Calculated properties

orthorhombic Ga5NP4(100) slab (Imm2), 7.4 Å thick film by LDA (remark: doubtful: it includes the strain energy of another functional's geometry) → γ_surf 0.96 J/m2